DFT results

formula  system  theory  remark  solute–vacancy binding energy for an adjacent Ta vacancy (positive = attraction) [eV]
Ir_Ta substitutional defect in amorphous Ta50N32O18  averaged over sites  RPBE on r2SCAN geometries  not checked against measurements; a learned potential made the glass; only 2 sites gave a value; sites were chosen for an easy hop of the host's atom  -0.15